First-principles data

Compound, Space group, Theory, Remark, Energy of mixing from PbSnP2 and PbGeP2 in the P3m1 structure [meV/atom]
Sn2Pb3GeP6, "P31m, trigonal", LDA, doubtful: the cell and its end members may not have kept one structure, -4.394